Q: What does PBEsol ΔSCF on r2SCAN+rVV10 geometries give for an Al atom (in C2H6Al; bonded to 2 C, and to 2 O of the surface) of reacted AlMe3 (split into C2H6Al (on O) and CH3 (on Ga)) on amorphous InGaZnO₄ bearing 6.9 OH groups per square nanometer (coverage 0.86 per nm²) (remark: not checked against measurements; one small patch, and a learned potential made the glass; the surface is metastable, as it has a lower form; other products may be lower)?
A: The Al 2p3/2 XPS binding energy relative to that of Al with 3 C neighbours in trimethylaluminium vapour is -1.65 eV.

Q: What does PBE0-D3(BJ)/SMD//B3LYP-D4 with 12 explicit outer waters give for the addition of H⁺ and Cl⁻ to neutral [Zr(OH)₄(H₂O)₂] in water to form [ZrCl(OH)₃(H₂O)₂] with elimination of H₂O (remark: not checked against measurements, and ωB97M-V/SMD's mean absolute error on binding constants is 1.8 log units)?
A: The log Keq at 25 °C is 1.6.

Q: What does binary-encounter-Bethe (BEB) theory on Hartree-Fock orbitals with an ωB97M-V threshold give for gaseous CH2SiH3 (name: silylmethyl radical) (remark: not checked against measurements)?
A: The 70 eV total electron ionisation (EI) cross-section is 6.98 Å², the 100 eV total electron ionisation (EI) cross-section is 6.60 Å², the 200 eV total electron ionisation (EI) cross-section is 5.00 Å², the 500 eV total electron ionisation (EI) cross-section is 2.82 Å² and the 1000 eV total electron ionisation (EI) cross-section is 1.68 Å².

Task: estimate the CCSD(T)//ωB97X-D3(BJ) result for the gas-phase ion-pair formation e⁻ + HfEtCl2 → HfEtCl⁺ (rearranged) + Cl⁻ + e⁻ (remark: not checked against measurements).
Answer: 0 K thermochemical limit for the reaction 8.29 eV

Q: What does CCSD(T)//ωB97X-D3(BJ) give for gaseous InCl3(CO) (name: carbonyltrichloroindium) (remark: not checked against measurements; the ion is at best metastable)?
A: The adiabatic electron affinity Eea is 1.90 eV and the vertical photodetachment energy of the anion is 2.95 eV.

Task: estimate the r2SCAN ΔSCF on r2SCAN+rVV10 geometries result for an O atom (in Cl3H2HfO3Sn; bonded to H, Sn and Hf) of the adsorbed product of the step Sn-O-H* + HfCl4 → Sn-O-HfCl3* + HCl (earlier: SnCl4 binds at O-H and loses Cl as HCl, then H2O replaces the grafted group's Cl with OH, releasing HCl (three times)) on α-cristobalite SiO₂(101) surface with 4.9 single silanol groups per nm² (coverage 0.61 per nm²) (remark: not checked against measurements; the product may have lower forms).
Answer: O 1s BE shift from O with 2 bonded H neighbors in H₂O vapor -1.36 eV, initial-state contribution to the O 1s core-level shift relative to O bonded to 2 H in gas-phase H₂O 1.35 eV and screening contribution to the O 1s binding energy shift with respect to O bound to 2 H atoms in gaseous H₂O -2.71 eV

Task: estimate the B2GP-PLYP-D3(BJ)//ωB97X-D3(BJ) result for the gas-phase dissociative ionization e⁻ + AlH2(iBu) → AlH2 + iBu⁺ (rearranged) + 2 e⁻ (remark: not checked against measurements).
Answer: 0 K thermochemical limit for the reaction 9.72 eV

Task: estimate the ωB97M-V/C-PCM//B3LYP-D4 with no outer waters result for the solution-phase exchange [MoO₃(OH)]⁻ + C₂H₆O₂ ⇄ [MoO₃(C₂H₅O₂)]⁻ + H₂O (solvent: water) (ligand, in any protonation state: ethylene glycol) (remark: not checked against measurements, and ωB97M-V/SMD's mean absolute error on binding constants is 8.1 log units).
Answer: log Keq at 25 °C -1.3

Q: What does ωB97M-V//ωB97X-D3(BJ) give for CF₂Cl⁺ formation from gaseous CF₂ClBr⁺ by neutral loss of Br (remark: not checked against measurements)?
A: The fragmentation energy at 0 K is 0.15 eV.

Q: What does r2SCAN+rVV10 give for the reaction [C4H9S]* + SiH3(NiPr2) → NiPr2* + [C4H9S]SiH3 (SiH3(NiPr2) = (diisopropylamino)silane) at a full inhibitor layer of butanethiol (bound by BuSH → C4H9S* + ½ H2; 5.9 per nm²), less one molecule per cell, on clean molybdenum (110) surface (1.54 nm² cell) (remark: not checked against measurements; from a constrained structure, not a true saddle)?
A: The ETS relative to the separated reactants is 3.51 eV and the surface reaction barrier starting from the adsorbed state is 3.91 eV.

Q: What does r2SCAN give for vacancy-mediated migration of Si in dititanium nitride (space group P4₂/mnm, no. 136) (on Ti's site, paired with a vacancy of Ti) (remark: this method missed its lab check)?
A: The diffusion activation energy at constant vacancy concentration is 1.73 eV.

Q: What does r2SCAN-D4//ωB97X-D3(BJ) give for the gas-phase dissociative electron attachment e⁻ + n-C4H10 → nPr⁻ + CH3 (parent molecule: butane) (remark: not checked against measurements)?
A: The 0 K thermochemical limit for the reaction is 3.59 eV.

Task: estimate the HSE06 result for Bi replacing Hf (BiHf) in monoclinic hafnium oxide (space group P2₁/c, no. 14) (net spin 0 μB at charge +1 and 1 μB at charge 0) (remark: one charge is never the lowest (negative U); such values missed their lab check).
Answer: full width at half maximum of the emission band at 0 K for electron capture at charge +1 0.64 eV

Task: estimate the ωB97X-D3(BJ) result for gaseous CS⁺ (doublet, cation of: carbon monosulfide).
Answer: C-S internuclear distance 1.478 Å

Q: What does HSE06 on r2SCAN geometries give for a Ga atom (bonded to 5 O; to 4 O without the defect; 2.49 Å from the defect) at interstitial H (charge -1; as a hydroxyl; nearest metals Ga at 2.5 Å, Ga at 2.5 Å, Ga at 2.5 Å, In at 2.5 Å and Ga at 3.1 Å) in amorphous indium-gallium oxide (1:1 In:Ga) (remark: such values missed their lab check; a learned potential made the glass; metals trap two of the electrons, and in HSE06 such forms are almost never as stable as charge +1; includes a lasting rearrangement of the glass)?
A: The ⁷¹Ga C_Q is 11.9 MHz.

Task: estimate the PBE0-D3(BJ)//ωB97X-D3(BJ) result for the gas-phase DEA reaction RuF₄ + e⁻ → RuF₃⁻ + F (remark: not checked against measurements).
Answer: 0 K thermochemical limit for the reaction 0.67 eV

Q: What does optB88-vdW//rev-vdW-DF2 give for an adlayer of CH2CHCH2 on Ni/Si-terminated NiSi(111) (1.16 nm² cell) (remark: not checked against measurements; the surface itself rearranges; lies above a mixture of thinner and denser layers in rev-vdW-DF2)?
A: The E_form per adsorbate (mean, 4.3 nm⁻², reference states CH₄(g), H₂(g)) is 2.17 eV.

Q: What does B2GP-PLYP-D3(BJ)//ωB97X-D3(BJ) give for the dipolar dissociation (DD) channel e⁻ + CHF₂CF₂ → [CF₂]⁻ + [CHF₂]⁺ + e⁻ (gas phase) (parent molecule: 1,1,2,2-tetrafluoroethyl radical) (remark: not checked against measurements)?
A: The 0 K thermochemical limit for the reaction is 10.80 eV.

Q: What does rev-vdW-DF2 give for C/β-Mo₂N(001) (atomic adlayer, Mo/N-terminated substrate) (1.08 nm² cell)?
A: The work function at a coverage of 0.9 per nm² is 4.22 eV, the q_Bader per adsorbate (average, 0.9 nm⁻²) is -1.26 e, the work function at a coverage of 3.7 per nm² is 4.40 eV, the q_Bader per adsorbate (average, 3.7 nm⁻²) is -1.29 e, the work function at a coverage of 5.6 per nm² is 4.41 eV and the q_Bader per adsorbate (average, 5.6 nm⁻²) is -1.37 e.

Q: What does r2SCAN give for a substitutional nitrogen impurity (N_O) in an amorphous oxide of In and Ga in the atomic ratio 1:5 (at an O site originally bonded to Ga at 1.84 Å, Ga at 1.84 Å, Ga at 1.92 Å) (remark: a learned potential made the glass; not checked against measurements, and a related check on crystals missed; a single hole may be bound too weakly; one site in one model)?
A: The Ec − ε(0/1-) is 0.84 eV and the ε(0/1-) − Ev is 1.23 eV.

Q: What does r2SCAN give for Si_Al at the Σ5 (310)[001] STGB of CsCl-type IrAl (one solute atom per 0.85 nm²) (remark: not checked against measurements)?
A: The segregation energy at the most stable site, relative to a substitutional site in bulk IrAl (negative = favorable segregation) is -0.80 eV.

Q: What does LDA give for a parallel bilayer of InSe sliding from AbbA BccB to AbbA CaaC stacking (under a vertical pressure of 0.5 GPa, sites lettered from the bottom, anions in capitals) (remark: not checked against measurements)?
A: The lattice constant a (taken from the isolated layer and kept fixed) is 3.951 Å, the change in the electrostatic potential rise from the vacuum below to the vacuum above is 33.0 mV, the half the magnitude of the change in 2D out-of-plane polarization on switching is 0.146 pC/m, the potential energy barrier for sliding one layer over the other is 27.65 meV per unit cell, the barrier height per unit area along the sliding path is 2.045 meV Å⁻² and the interlayer shear strength is 457 MPa.

Task: estimate the scalar-relativistic LDA result for a single gas-phase pair of neutral Na and Al atoms (lowest electronic state found, relative to the separate atoms) (remark: not checked against measurements).
Answer: pair potential V(r) at r = 0.8 Å 92.03 eV, pair potential V(r) at r = 0.9 Å 56.12 eV, pair potential V(r) at r = 1 Å 35.56 eV, pair potential V(r) at r = 1.1 Å 23.51 eV, pair potential V(r) at r = 1.2 Å 16.20 eV and pair potential V(r) at r = 1.3 Å 11.58 eV

Task: estimate the r2SCAN result for Ge on Si's site next to interstitial H in β-Si3N4 (space group P63/m) (in its lowest form at each charge) (remark: not checked against measurements).
Answer: ε(1+/1-) − Ev 2.31 eV, pressure coefficient of the (+1/-1) charge transition level with respect to the valence band edge 0 meV/GPa and pressure coefficient of the energy separation from the (+1/-1) level up to the CBM 14 meV/GPa